First-principles data

Crystal	Symmetry	Case	Theory	Result
hexagonal Co2FeMoP2	P-62m	-	DFT (PBE)	length of lattice vector a 5.769 Å; lattice constant c 7.219 Å
GeSi5N8	Pm	C substituting for N (site 3 of 8), 1 in 16	DFT (PBEsol)	length of lattice vector a 7.678 Å; length of lattice vector b 2.954 Å; lattice constant c 7.745 Å; average distance from the dopant site to its 3 nearest neighbors 1.826 Å; ΔV_atom/V_atom 1.120 %
tetragonal CSi	I-4m2	substitutional Bi on the Si site, biaxial ε∥ = +0.5% on (001), doping level 1/16	DFT (PBE)	length of lattice vector a 3.112 Å; lattice constant c 4.480 Å; average distance from the dopant site to its 4 nearest neighbors 2.168 Å; ΔV_atom/V_atom 2.268 %
trigonal BInP2	P3m1	-	DFT (PBE)	length of lattice vector a 3.654 Å; lattice constant c 6.363 Å; density ρ 4.234 g cm⁻³; mean NN distance 2.142 Å; shortest nearest-neighbor distance 1.959 Å